First-principles data

* HfN in Fm-3m, free-standing 0.23 nm thick (100) film, 1 atomic layer: RPBE on rescaled r2SCAN geometries (remark: not checked against measurements) energy per atom relative to the bulk crystal at 0 K 1.033 eV atom⁻¹, effective surface energy γ_eff at 0 K (excess energy per nominal area) 1.60 J/m2
* monolayer MoSe₂ with an adsorbed Ti_6 cluster, lowest total energy among the structures sampled, no cluster-surface reaction: r2SCAN+rVV10 (remark: this method missed its lab check; rests on an intact structure that is metastable against reacting with the surface) binding energy per atom relative to isolated adatoms (positive = bound) 1.20 eV, energy to remove one atom from the cluster as an isolated adatom 1.58 eV, energy per metal atom referenced to the bulk phase of the metal 1.71 eV, mean adsorption energy per atom relative to free atoms (positive = exothermic) 3.16 eV, dissociation energy into adsorbed 4-atom and 2-atom clusters 2.28 eV, dissociation energy into adsorbed 3-atom and 3-atom clusters 1.09 eV
* α-cristobalite SiO₂(101) slab with 4.9 single Si–OH groups per square nanometer of surface, reaction O-H* + GeCl4 + H2O → O-GeCl3* + HCl + H2O (first ligand exchange), cell area 1.63 nm²: HSE06-D3(BJ)//r2SCAN+rVV10 (remark: r2SCAN+rVV10 missed its lab check on barriers; a higher saddle may lie on the way; a lower path may exist) E(TS) − E(adsorbed reactants) 0.75 eV, ΔE‡ relative to separated reactants -0.54 eV, barrier for the reverse step from an intermediate 0.37 eV, effective barrier with desorption included (largest climb from any state to a later one along the reaction path) 1.28 eV
* single Cl atom inserted into amorphous Ti₃₇Al₂₇C₃₆, mean across simulation cells, at the energetically most favorable site: DFT (r2SCAN) (remark: a most stable site has a host atom moved to another place, and a lower one may have been missed; a learned potential made the glass) coordination number of Cl 4.7
* aqueous-phase reaction of F⁻ with Ge(GeH₃)(SiH₃)₂-H (SiGe cluster model) that breaks the Ge-H bond, 3 extra explicit H2O, [etchant] = 1 M, direct route, no adduct: LC-ωPBE-D3(BJ)/SMD//B3LYP-D4 (remark: this method missed its lab check; ωB97M-V's barriers for Ge and SiGe are far above those from measured etch rates) Δ‡G at 25 °C (greatest increase from the reactants or any preceding local minimum) 189.3 kJ/mol, per-bond log10 TST rate (rate in s⁻¹) for 1 M etchant at T = 25 °C -20.4
* gas-phase silylation Ni(dmap)2 + Si2H6 → Ni(SiH3)(dmap) + SiH3OCH(CH2N(CH3)2)(CH3), dmap: 1-dimethylamino-2-propoxide: ωB97M-V//ωB97X-D3(BJ) (remark: not checked against measurements; spin-contaminated) activation enthalpy at 298 K relative to the separated reactants on the singlet surface 59.3 kJ/mol
* As1 Ga1, antimony interstitial migration, path: the lowest for long-range travel, charge +1: DFT (r2SCAN) (remark: a rival form or path lies close; this method missed its lab check) lowest principal component of the activation elastic dipole tensor, transition state minus the orientation average of the ground state (positive if the crystal expands) -7.3 eV, ΔP2 (ΔP1 ≤ ΔP2 ≤ ΔP3), principal values of the saddle-point elastic dipole minus the orientation-averaged ground-state dipole, positive = expansive -1.2 eV, maximum eigenvalue of the elastic dipole difference P_saddle − ⟨Pgs⟩, with ⟨ ⟩ the average over orientations (positive = expansive) 4.2 eV
* rutile SnO₂ in P4₂/mnm, nitrogen replacing oxygen, best-case growth conditions for incorporation, μ_N = -1.03 eV and μ_O = -2.81 eV with the elemental standard states as zero: r2SCAN with HSE06 band edges (remark: not checked against measurements) E_f(q = +3, EF = E_VBM) 1.15 eV, E_f(q = +2, EF = E_VBM) 1.75 eV
* CH₃CHCHC(CH₃)O(ads) → CH₃CCHC(CH₃)O(ads) + H(ads) on Al-terminated NiAl(100): RPBE//rev-vdW-DF2 (remark: not checked against measurements) reaction energy for separately adsorbed reactants and products 0.07 eV
* *NiHCl + *H → *NiCl + *H₂ on Ni(111): harmonic transition-state theory on optB88-vdW//rev-vdW-DF2 (remark: the same calculation in rev-vdW-DF2 missed its lab check on barriers) log10 of the forward rate constant in s⁻¹ at 200 °C, per site at unit coverages 3.1, log10 of the forward rate constant in s⁻¹ at 300 °C, per site at unit coverages 5.0, log10 of the forward rate constant in s⁻¹ at 400 °C, per site at unit coverages 6.4, log10 kb (s⁻¹ per site, unit coverages) at 300 °C 12.1
* reaction AlH(EtCp)* → Al(EtCp)* + H* on Al-terminated Ni2Al3(10-11): rev-vdW-DF2 (remark: this method puts whole depositions too far uphill) reaction energy for separately adsorbed reactants and products -0.22 eV
* orthorhombic Sb₂S₃, bismuth replacing antimony, 4c Wyckoff site, 6 S neighbors at an average of 2.84 Å, chemical potentials referenced to the elemental phases (Δμi = 0): hybrid DFT (HSE06) (remark: a lower state may be missing; not checked against measurements) formation energy (EF = Eg/2) -0.25 eV, q minimizing the formation energy E_f(q) at EF = Eg/2 above the VBM 0.00 e, E_f(q = 0, EF = E_VBM) -0.25 eV
* amorphous In-Ga-Zn-O (In:Ga:Zn = 3:2:1), O atom (neighbours Zn at 2.05 Å (which has 5 O), Ga at 2.09 Å (5 O), In at 2.23 Å (6 O), In at 2.26 Å (6 O)), defect-free, melt-quenched sample 1, broadened by 1 eV, energy scale aligned to the experimental peak of ZnO: r2SCAN with a full core hole (remark: not checked against measurements; a learned potential made the glass) O K-edge absorption intensity at the top of peak 1 of 3 (as a cross section) 1.08 Mb, O K-edge absorption cross section at the 2nd of 3 peaks 0.85 Mb, σ_abs at the 3rd of 3 O K-edge peaks 0.39 Mb
* gas-phase ion-pair formation e⁻ + AlCl2(SMe) → AlCl2⁻ + SMe⁺ (rearranged) + e⁻: PBE0-D3(BJ)//ωB97X-D3(BJ) (remark: not checked against measurements) 0 K thermochemical threshold energy 9.43 eV
* C-type Sc₂O₃, cobalt in an interstitial position, best-case growth conditions for incorporation, μ_Co = 0 eV with the elemental standard state as zero: r2SCAN with HSE06 band edges (remark: a lower state may be missing; not checked against measurements) E_f(q = -3, EF = E_VBM) 20.20 eV, formation energy (EF = Eg/2) 2.26 eV
* orthorhombic Si1 Ti1 in Pnma, added Al atom, in a Si site, the original Si pushed off it: DFT (r2SCAN) net Bader charge of aluminum 1.04 e, Al magnetic moment 0 Bohr magnetons, V_rel 21.2 Å3, minimum Al-Si distance 2.35 Å, minimum Al-Ti distance 2.62 Å